compound  case  theory  remark  result
B-segregated Mo(001)/TiN(001) coincidence interface  substituting for Mo 1.8 Å from the interface plane, one solute atom per 0.79 nm², matched at 8:9 surface cells, rotated by 45°, TiN strained by -0.7% and -0.7%  r2SCAN meta-GGA  not checked against measurements; an idealized interface, with no sites tried inside the TiN  energy of the segregated solute minus that of the solute on an interstitial site in bulk Mo -2.96 eV
N at the Σ19 (116)[1-10] STGB in bcc Mo  one solute atom per 0.61 nm²  RPBE  the same calculation in r2SCAN missed its lab check  ΔE_seg for the lowest-energy segregation site, bulk Mo interstitial reference (negative = attractive) -1.89 eV
H at the Mo/TaN coincidence phase boundary, (110) plane of Mo against the N-terminated (0001) plane of WC-type TaN  most stable interstitial site, one solute atom per 1.05 nm², matched at 15:14 surface cells, rotated by 0.4°, TaN strained by 1.4% and -0.7%  r2SCAN meta-GGA  not checked against measurements; an idealized interface, with no sites tried inside the TaN  energy of the segregated solute minus that of the solute on an interstitial site in bulk Mo -0.83 eV
O at the coincidence interface of Mo(110) with O-terminated α-quartz SiO2(0001)  one solute atom per 1.19 nm², matched at 17:6 surface cells, rotated by 4.7°, SiO2 strained by -0.9% and -4.3%  r2SCAN meta-GGA  not checked against measurements; an idealized interface, with no sites tried inside the SiO2; the partner has distorted  ΔE_seg for the lowest-energy segregation site, bulk Mo interstitial reference (negative = attractive) -3.41 eV
B at the Mo(110)/Si-terminated 3C-SiC(111) coincidence interface  one solute atom per 0.84 nm², matched at 6:5 surface cells, rotated by 19.5°, SiC strained by 2.3% and 0.2%  r2SCAN meta-GGA  not checked against measurements; an idealized interface, with no sites tried inside the SiC  ΔE_seg for the lowest-energy segregation site, bulk Mo interstitial reference (negative = attractive) -2.12 eV